Simulation summary

r2SCAN run on Hf4NO (No. 14), (110) surface, 9.3 Å film finished: work function φ = 3.18 eV
PBEsol run on IrPSb (No. 14), (001) surface, 8.6 Å film finished: work function φ = 4.74 eV
PBEsol run on Cr8W (No. 139), (110) surface, 12.1 Å film finished: work function φ = 4.90 eV
LDA run on NiV (No. 123), (110) surface, 7.0 Å film finished: work function φ = 4.60 eV